Simulation summary

crystal & case & method & remark & result \\
\hline
180° domain wall on the (010) plane of Pca2_1 HfO$_{2}$ & with the tetragonal pattern reversed and the polar layers in register, which is locally Pbca, strained across the polar axis by -3% along a and 0% along b & LDA on r²SCAN+rVV10 geometries & not checked against measurements & domain wall formation energy per unit area -53.8 mJ/m²; areal energy barrier for the whole domain wall to move by one step, oxygen not leaving its cation tetrahedron 433.5 mJ/m² \\
180° domain wall on the (100) plane of Pca2_1 ZrO$_{2}$ & tetragonal pattern unchanged across the wall, polar layers lined up, nonpolar axes a and b strained by 0% and +3%, respectively & DFT-PBEsol & not checked against measurements & domain wall formation energy per unit area 141.1 mJ/m²; areal energy barrier for the whole domain wall to move by one step, oxygen not leaving its cation tetrahedron 84.4 mJ/m²; polarisation change across the wall, with oxygen remaining in its cation tetrahedron 99.2 μC cm⁻² \\